DFT results

AM05 gives orthorhombic MoNiCuAl in No. 47 a density of states within about 0.2 eV of the Fermi level of 1.045 states/eV per atom and a mean Fermi velocity of 2.557 10⁵ m/s. PBEsol predicts that tetragonal Ta2Cr2TiC5 in No. 139 (lattice fixed to that of Ta2W2TiC5) has a net magnetic moment of 0.4 μB per atom.